First-principles data

compound, symmetry, system, method, remark, isotropic ¹³C hyperfine coupling constant [MHz], dipolar ¹³C hyperfine coupling constant T (A∥ = a_iso + 2T) [MHz], ∫(ρ↑ − ρ↓) dV over the atom's Voronoi cell [electrons]
4H-SiC, P63mc, "Cl on C's site next to Ti on Si's site, 4H polytype, charge +1, spin 1, on the quasi-cubic site of C and the quasi-cubic site of Si, about Cs symmetry, nucleus: C with 4 Si at 1.86 to 1.89 Å, 6.72 Å from the atom with the most spin, mean of 2 alike", DD-PBE0 on HSE06 geometries, the ground state is unsure, 18.3, 0.62, 0.016
C, Fd-3m, "Be on C's site, charge +1, spin 3/2, about Td symmetry, nucleus: C with 4 C at 1.53 to 1.55 Å, 3.9 Å from the atom with the most spin, mean of 12 alike", PBEsol on HSE06 geometries, -, 3.28, 1.48, 0.034